Calculated properties

We ran r²SCAN on V_As[0] (site 1 of 2) in tetragonal Ga4As3Sb in I-42m (32 atoms/cell) and found that its mean outward shift of the defect site's first shell of neighbours is -0.210 Å and its largest shift of a host atom is 0.327 Å.
We ran r²SCAN on V_Fe[0] (13-fold site) in Th2Zn17-type Y2Fe17 (38 atoms/cell) and found that its mean outward shift of the defect site's first shell of neighbours is 0.015 Å and its largest shift of a host atom is 0.318 Å.
When Ni_Ga[0] in tetragonal Fe3Ni4Ga in I4/mmm (32 atoms/cell) is calculated with r²SCAN, the mean outward shift of the defect site's first shell of neighbours is -0.034 Å and the largest shift of a host atom is 0.078 Å.
When V_Se[0] (site 3 of 4) in trigonal HfSn4S6Se4 in P3m1 (45 atoms/cell) is calculated with r2SCAN+D3(BJ), the mean outward shift of the defect site's first shell of neighbours is 0.043 Å and the largest shift of a host atom is 0.583 Å.
We ran rVV10 on V_Se[0] in monoclinic AsSeCl in C2/m (36 atoms/cell) and found that its mean outward shift of the defect site's first shell of neighbours is -0.177 Å and its largest shift of a host atom is 0.468 Å.
When V_Cd[0] (site 4 of 4) in monoclinic Cd4Hg2Se5Te in Cm (36 atoms/cell) is calculated with r²SCAN, the mean outward shift of the defect site's first shell of neighbours is -0.153 Å and the largest shift of a host atom is 0.239 Å.
We ran r²SCAN on Mo_Pd[0] (5-fold site) in orthorhombic MoPd2Ge3 in Pmc21 (24 atoms/cell) and found that its mean outward shift of the defect site's first shell of neighbours is 0.018 Å and its largest shift of a host atom is 0.129 Å.
We ran r²SCAN on V_F[0] (3-fold site) in alpha-PbCl2-type MnF2 (24 atoms/cell) (remark: not the ground state) and found that its mean outward shift of the defect site's first shell of neighbours is -0.085 Å and its largest shift of a host atom is 0.201 Å.